We ran HISS + transition-state theory with a kT/h prefactor on oxygen vacancy (V_O) in the vicinity of the Al$_{2}$O$_{3}$/GaN(0001) interface (2.9 Å into the amorphous Al2O3 from interface 2, the N face, (000-1), of GaN against Al2O3, total charge +1, reaction: H in the O vacancy → the vacancy + H on a nearby anion) (remark: one path at one site in one model; not checked against measurements) and found that its log₁₀ of the forward reaction rate (s⁻¹) including zero-point energy at 125 °C is -19.5 and its log₁₀ of the forward reaction rate (s⁻¹) including zero-point energy at 400 °C is -6.0.
We ran HSE06 + transition-state theory with a kT/h prefactor on a Si dangling bond (backed by two Si and one Ge, a centre of the Pb family) near the interface of SiO$_{2}$ on biaxially strained Si$_{0.5}$Ge$_{0.5}$(001) (in-plane lattice constant of Si) (0.9 Å into the Si0.5Ge0.5 from interface 1, total charge 0, reaction: Si-H + HF → Si-F + H2) (remark: one path at one site in one model; not checked against measurements) and found that its log₁₀ of the forward reaction rate (s⁻¹) including zero-point energy at 125 °C is -5.7 and its log₁₀ of the forward reaction rate (s⁻¹) including zero-point energy at 400 °C is 2.1.
When silicon dangling bond with two Si neighbors and one O neighbor, near the interface between Si(001) and HfO$_{2}$ (0.4 Å into the Si from interface 1, the upper (001) face of Si against HfO2, total charge 0, reaction: Si-F + H2O → Si-OH + HF) is calculated with RPBE + transition-state theory with a kT/h prefactor (remark: one path at one site in one model; an end point may not be fully relaxed; more than one step, with one saddle converged; not checked against measurements), the log₁₀ of the forward reaction rate (s⁻¹) including zero-point energy at 125 °C is 6.7 and the log₁₀ of the forward reaction rate (s⁻¹) including zero-point energy at 400 °C is 9.4.
When a regular Si-N bond near the interface of nitrided SiO2 on the polar faces of 4H-SiC (1.6 Å into the amorphous SiO2 from interface 1, the Si face, (0001), of 4H-SiC against nitrided SiO2, total charge 0, reaction: Si-N + H2 → Si-H + H-N) is calculated with HISS + transition-state theory with a kT/h prefactor (remark: one path at one site in one model; may include a change elsewhere in the stack; not checked against measurements), the log₁₀ of the forward reaction rate (s⁻¹) including zero-point energy at 125 °C is -17.6, the log₁₀ of the forward reaction rate (s⁻¹) including zero-point energy at 400 °C is -4.9, the log10(k$_{rev}$/s⁻¹) with zero-point energy correction at 125 °C is -4.7 and the log10(k$_{rev}$/s⁻¹) with zero-point energy correction at 400 °C is 2.7.
When vacant O site near the boundary between non-crystalline Hf$_{0.5}$Zr$_{0.5}$O$_{2}$ and non-crystalline SiO$_{2}$ (1.2 Å into the amorphous Hf0.5Zr0.5O2 from interface 1, total charge 0, reaction: the O vacancy + H2 → 2 H on its cations) is calculated with HSE06 + transition-state theory with a kT/h prefactor (remark: one path at one site in one model; may include a change elsewhere in the stack; the start differs between HSE06 and r2SCAN; not checked against measurements), the log₁₀ of the forward reaction rate (s⁻¹) including zero-point energy at 125 °C is 7.5 and the log₁₀ of the forward reaction rate (s⁻¹) including zero-point energy at 400 °C is 10.0.
When silicon dangling bond with two Si neighbors and one O neighbor, near the interface between Si(001) and Al$_{2}$O$_{3}$ (0.6 Å into the Si from interface 2, the lower (001) face of Si against Al2O3, total charge 0, reaction: Si-F + H2O → Si-OH + HF) is calculated with r2SCAN+rVV10 + transition-state theory with a kT/h prefactor (remark: one path at one site in one model; an end point may not be fully relaxed; not checked against measurements), the log₁₀ of the forward reaction rate (s⁻¹) including zero-point energy at 125 °C is -11.1 and the log₁₀ of the forward reaction rate (s⁻¹) including zero-point energy at 400 °C is -1.1.
We ran RPBE + transition-state theory with a kT/h prefactor on an O dangling bond (backed by two Al) near the interface of amorphous Al2O3 on monolayer WSe2 (1.3 Å into the amorphous Al2O3 from interface 1, total charge 0, reaction: O-H → bare O + H on a nearby anion) (remark: one path at one site in one model; may include a change elsewhere in the stack; not checked against measurements) and found that its log₁₀ of the forward reaction rate (s⁻¹) including zero-point energy at 125 °C is 7.5, its log₁₀ of the forward reaction rate (s⁻¹) including zero-point energy at 400 °C is 10.0, its log10(k$_{rev}$/s⁻¹) with zero-point energy correction at 125 °C is 9.1 and its log10(k$_{rev}$/s⁻¹) with zero-point energy correction at 400 °C is 10.9.
We ran HISS + transition-state theory with a kT/h prefactor on a regular Si-O bond near the interface of nitrided SiO2 on Si0.75Ge0.25(110) strained to Si (0.0 Å into the amorphous SiO2 from interface 1, total charge 0, reaction: among the atoms of Si-O + H2, a step that breaks H-H and forms Si-H and O-H) (remark: one path at one site in one model; a more direct path may be much lower; not checked against measurements) and found that its log₁₀ of the forward reaction rate (s⁻¹) including zero-point energy at 125 °C is -10.9, its log₁₀ of the forward reaction rate (s⁻¹) including zero-point energy at 400 °C is -1.0, its log10(k$_{rev}$/s⁻¹) with zero-point energy correction at 125 °C is 5.8 and its log10(k$_{rev}$/s⁻¹) with zero-point energy correction at 400 °C is 8.9.
We ran r2SCAN + transition-state theory with a kT/h prefactor on an O vacancy near the interface of orthorhombic HfO2(100) on amorphous SiO2 (0.6 Å into the amorphous SiO2 from interface 1, total charge +1, reaction: H in the O vacancy → the vacancy + H on a nearby anion) (remark: one path at one site in one model; not checked against measurements) and found that its log₁₀ of the forward reaction rate (s⁻¹) including zero-point energy at 125 °C is -17.3, its log₁₀ of the forward reaction rate (s⁻¹) including zero-point energy at 400 °C is -4.8, its log10(k$_{rev}$/s⁻¹) with zero-point energy correction at 125 °C is 8.1 and its log10(k$_{rev}$/s⁻¹) with zero-point energy correction at 400 °C is 10.3.
We ran RPBE + transition-state theory with a kT/h prefactor on a regular Al-O bond near the interface of amorphous Al2O3 on monolayer MoS2 (2.1 Å into the amorphous Al2O3 from interface 1, total charge 0, reaction: Al-O + H2 → Al-H + H-O) (remark: one path at one site in one model; may include a change elsewhere in the stack; not checked against measurements) and found that its log₁₀ of the forward reaction rate (s⁻¹) including zero-point energy at 125 °C is -8.0 and its log₁₀ of the forward reaction rate (s⁻¹) including zero-point energy at 400 °C is 0.8.
We ran r2SCAN+rVV10 + transition-state theory with a kT/h prefactor on a regular Si-O bond near the interface of HfO$_{2}$/SiO$_{2}$ on Si$_{0.75}$Ge$_{0.25}$(001) strained to Si (0.5 Å into the amorphous SiO2 from interface 1, the upper (001) face of Si0.75Ge0.25 against SiO2, total charge 0, reaction: Si-O + HCl → Si-Cl + H-O) (remark: one path at one site in one model; not checked against measurements) and found that its log₁₀ of the forward reaction rate (s⁻¹) including zero-point energy at 125 °C is 3.3, its log₁₀ of the forward reaction rate (s⁻¹) including zero-point energy at 400 °C is 7.5, its log10(k$_{rev}$/s⁻¹) with zero-point energy correction at 125 °C is 5.1 and its log10(k$_{rev}$/s⁻¹) with zero-point energy correction at 400 °C is 8.5.
We ran RPBE + transition-state theory with a kT/h prefactor on oxygen vacancy (V_O) in the vicinity of the Al$_{2}$SiO$_{5}$/GaN(0001) interface (1.1 Å into the amorphous Al2SiO5 from interface 2, the N face, (000-1), of GaN against Al2SiO5, total charge 0, reaction: among the atoms of the O vacancy + H2, a step that breaks Al-Si and H-H and forms Al-H, Al-H, Al-H, O-Si and Si-H) (remark: one path at one site in one model; a more direct path may be much lower; not checked against measurements) and found that its log₁₀ of the forward reaction rate (s⁻¹) including zero-point energy at 125 °C is -9.2, its log₁₀ of the forward reaction rate (s⁻¹) including zero-point energy at 400 °C is 0.1, its log10(k$_{rev}$/s⁻¹) with zero-point energy correction at 125 °C is -9.1 and its log10(k$_{rev}$/s⁻¹) with zero-point energy correction at 400 °C is 0.1.
We ran HSE06 + transition-state theory with a kT/h prefactor on an O vacancy near the interface of amorphous Al2O3 on amorphous SiO2 (2.1 Å into the amorphous Al2O3 from interface 1, total charge +2, reaction: H in the O vacancy + H on a nearby anion → the vacancy + H2) (remark: one path at one site in one model; an end point may not be fully relaxed; may include a change elsewhere in the stack; the path dips below its start; the reactants have a lower arrangement; not checked against measurements) and found that its log₁₀ of the forward reaction rate (s⁻¹) including zero-point energy at 125 °C is 2.5 and its log₁₀ of the forward reaction rate (s⁻¹) including zero-point energy at 400 °C is 7.0.
We ran HISS + transition-state theory with a kT/h prefactor on a regular Hf–O bond near the HfO$_{2}$/In-terminated InP(001) interface (3.0 Å into the amorphous HfO2 from interface 1, the upper cation-terminated (001) face of InP against HfO2, total charge 0, reaction: Hf-O + H2 → Hf-H + H-O) (remark: one path at one site in one model; the bonds that change differ from those named; may include a change elsewhere in the stack; not checked against measurements) and found that its log₁₀ of the forward reaction rate (s⁻¹) including zero-point energy at 125 °C is 5.7, its log₁₀ of the forward reaction rate (s⁻¹) including zero-point energy at 400 °C is 8.9, its log10(k$_{rev}$/s⁻¹) with zero-point energy correction at 125 °C is 4.7 and its log10(k$_{rev}$/s⁻¹) with zero-point energy correction at 400 °C is 8.3.
We ran r2SCAN + transition-state theory with a kT/h prefactor on a Si dangling bond (backed by three O) near the interface of SiO2 on Si(001) (model 3) (3.6 Å into the amorphous SiO2 from interface 2, total charge 0, reaction: Si-H + NH3 → Si-NH2 + H2) (remark: one path at one site in one model; the reactants have a lower arrangement; not checked against measurements) and found that its log₁₀ of the forward reaction rate (s⁻¹) including zero-point energy at 125 °C is -2.4 and its log₁₀ of the forward reaction rate (s⁻¹) including zero-point energy at 400 °C is 4.1.
When oxygen vacancy near the Si$_{4}$O$_{5}$N$_{2}$/Si(001) interface (1.3 Å into the Si from interface 2, total charge 0, reaction: Si-Si + H2 → Si-H + H-Si) is calculated with r2SCAN+rVV10 + transition-state theory with a kT/h prefactor (remark: one path at one site in one model; not checked against measurements), the log₁₀ of the forward reaction rate (s⁻¹) including zero-point energy at 125 °C is 1.1, the log₁₀ of the forward reaction rate (s⁻¹) including zero-point energy at 400 °C is 6.1, the log10(k$_{rev}$/s⁻¹) with zero-point energy correction at 125 °C is -3.9 and the log10(k$_{rev}$/s⁻¹) with zero-point energy correction at 400 °C is 3.2.